Within HSE06, Hf on Zn's site with added H near the interface of amorphous Al2O3 on amorphous InGaZn4O7 (2.3 Å into the amorphous InGaZn4O7 from interface 1) (remark: one site in one model; a metastable level; the glass itself may hold the carrier; this method missed its lab check) is found to have a transition level above valence band of amorphous InGaZn4O7 (+2/+1) of 1.87 eV.
Within HISS, near-interfacial O_i defect in an a-HfO2/a-InGaZn4O7 stack (2.8 Å into the amorphous InGaZn4O7 from interface 1, bonded to 1 In + 1 O + 1 Zn at charge +1, bonded to 1 Ga + 3 Zn at charge -2) (remark: one site in one model; the glass itself may hold the carrier; its depth differs with its charge; the same calculation in HSE06 missed its lab check) is found to have a transition level above valence band of amorphous InGaZn4O7 (0/-2) of 2.53 eV.